DFT results

## Cd5ZnS6 (space group C2/m, no. 12)
DFT (r2SCAN) results
average distance from the S site to its first coordination shell: 2.684 Å

## ScAlN2 (space group P3m1, no. 156), P = 5 GPa
DFT (PBEsol) results
cell volume per atom: 11.9 A^3/atom